Computed values

formula, space group, case, theory, theoretical energy gap [eV], experiment
GeZrO3, P4mm, -, sX-LDA, 2.1, -
2H-WSe2, #194, "+3.38% shear, axes [11-20] and [1-100]", rev-vdW-DF2, 0.9, "unstrained WSe2 (2H, P63/mmc): band gap = 1.2 eV (bulk, indirect)"
C7H8S, P21, +2.4% biaxial strain in the (010) plane, EV93, 3.7, -
La3TaSe7, #63, -, HSE06, 1.4, -